Simulation summary

crystal	symmetry	system	theory	work function [eV]
LiO₂Ti(1 0 0) surface	I4₁/amd, #141	8.1 Å film	DFT (r2SCAN)	1.89